DFT results

SC16 gallium monoarsenide was studied in mBJ (remark: doubtful: the gap is so narrow that the bands may be crossed or inverted), where its calculated min. direct gap equals 0.109 eV. Experimentally, GaAs (sphalerite, F-43m) has a band gap of 1.43 eV (at Γ).
C₁₆H₂₀S₂ in P1̄ (at a pressure of 2 GPa) was studied in DSH, where its calculated min. direct gap equals 4.317 eV.
Within PBEsol+U, a sheet of ZrNI (on the lattice of UNI) is found to have a calculated min. direct gap of 1.259 eV.
Within LDA, Ba₂Bi₂O₅ (barium bismuth oxide) in P2₁/c (uniaxial strain ε = -0.75% along [010]) is found to have a calculated min. direct gap of 1.964 eV.
La₂CaGeO₆ in R3̄ was studied in r²SCAN, where its calculated min. direct gap equals 4.987 eV.
C₆H₁₄N₂Te₁₀ in P1̄ was studied in GGA-PBEsol, where its calculated min. direct gap equals 1.116 eV.
Within HSE06, Ti₃WN₆ (titanium tungsten nitride) in Cmc2₁ (in the Zr₃WN₆ lattice) is found to have a calculated min. direct gap of 2.165 eV.
Within r²SCAN, scheelite zirconium orthogermanate (under +4.5% shear between [100] and [001]) is found to have a calculated min. direct gap of 4.603 eV.